| Crystal | Case | Functional | Remark | Segregation energy from its most stable site in bulk Rh (negative if bound) [eV] |
|---|---|---|---|---|
| Sb diffusion along the Σ5 (210)[001] symmetric tilt grain boundary in fcc Rh | - | RPBE | the same calculation in r2SCAN missed its lab check | -0.71 |
| beryllium diffusion along the coincidence-site-lattice interface between rhodium (111) and titanium-terminated TiN(111) | 16:13 coincidence cell, rotation angle 13.9°, TiN strained by -0.4% and -0.4% | PBEsol | the same calculation in r2SCAN missed its lab check; an idealized interface; metastable, as the host can rebuild around the defect | -0.09 |